Calculated properties

Si-Si oxidation in the Si(SiH3)2(OH)-SiH3 silicon cluster model by H2SO5(aq), multi-step oxidation pathway, 3 extra explicit waters, 1 mol L⁻¹ pre-associated etchant by r2SCAN-D4/SMD//B3LYP-D4 (remark: this method missed its lab check) → free energy of activation ΔG_act (25 °C, max. rise from reactants or any prior minimum) 70.0 kJ/mol, common logarithm of the transition-state theory (TST) rate per bond per second with 1 molar pre-associated etchant at 25 °C 0.5
a-InGaO (In:Ga = 1:1), O atom (neighbours In at 2.08 Å (which has 5 O), In at 2.09 Å (5 O), In at 2.14 Å (6 O); 2.43 Å from the defect) at an O vacancy holding one H (charge +1; as H on metal; the missing O was bonded to 3 In and 1 Ga; nearest metals Ga at 1.9 Å, In at 2.2 Å, In at 2.5 Å, In at 2.8 Å and In at 3.2 Å) by r2SCAN (remark: not checked against measurements; a learned potential made the glass; without the cell's charged background, about 0.2 eV higher per unit of positive charge; with the core hole its sign may differ) → O 1s XPS binding energy shift (initial-state approximation) referenced to the mean of all O sites in the defect-free film -0.10 eV, initial-state ΔBE(O 1s) vs. the same atom without the defect 0.40 eV